Q: What does MS0 give for Zr substituting for Pt (site 2 of 2) in D022 VPt3 (I4/mmm) (1 in 27)?
A: The density of states within about 0.4 eV of the Fermi energy is 0.769 states/eV per atom, the spin polarization around the Fermi energy is 32.91 %, the net spin magnetization integrated over the cell is 11.28 μ_B and the max. atomic spin moment ms is 1.457 μ_B.

Task: estimate the OFR2 result for Sn substituting for Sb (4-fold site) in Sr2Pd4PSb3 (P-4m2) (1 in 12).
Answer: density of states within about 0.4 eV of the Fermi energy 0.493 states/eV per atom

Task: estimate the AM05 result for the In_Si defect (4-fold site) in SnSi3CGe3 (Amm2, No. 38) (site fraction 1/12).
Answer: density of states within about 0.4 eV of the Fermi energy 0.262 states/eV per atom

Task: estimate the r2SCAN result for the Ti_Ta⁰ defect in Ti5TaIr2 (P-4m2, No. 115) (supercell of 32 atoms).
Answer: density of states within about 0.4 eV of the Fermi energy 1.123 states/eV per atom

Task: estimate the r2SCAN result for Al substituting for Ge in HfGe (Fm-3m) (1 in 16).
Answer: density of states within about 0.4 eV of the Fermi energy 0.241 states/eV per atom

Q: What does r2SCAN give for the Ta_Hf defect in Hf4RuRh3 (I4/mmm, No. 139) (site fraction 1/16)?
A: The density of states within about 0.4 eV of the Fermi energy is 0.759 states/eV per atom.

Task: estimate the GAM result for Hf4AgAu3Cu16 (P-43m, No. 215).
Answer: density of states within about 0.4 eV of the Fermi energy 0.405 states/eV per atom

Q: What does rVV10 give for the Ta_Mo defect in Ti2WMoTe8 (Pmm2, No. 25) (site fraction 1/4)?
A: The density of states within about 0.4 eV of the Fermi energy is 0.750 states/eV per atom.

Q: What does PBEsol give for FeNi3B2 (Fmm2, No. 42)?
A: The density of states within about 0.4 eV of the Fermi energy is 0.801 states/eV per atom, the spin polarization around the Fermi energy is -23.79 % and the max. atomic spin moment ms is 1.626 μ_B.

Task: estimate the HSEsol result for LaPdGa2Al4 (P4/mmm, No. 123).
Answer: density of states within about 0.4 eV of the Fermi energy 0.180 states/eV per atom

Task: estimate the HSE03 result for the V_Hf⁰ defect (7-fold site) in Hf5Sn4 (P63/mcm, No. 193) (supercell of 36 atoms).
Answer: density of states within about 0.4 eV of the Fermi energy 0.508 states/eV per atom

Q: What does PBEsol give for the Mg_Zn defect in Ru2ZnAl3 (P4/mmm, No. 123) (site fraction 1/4)?
A: The density of states within about 0.4 eV of the Fermi energy is 0.336 states/eV per atom.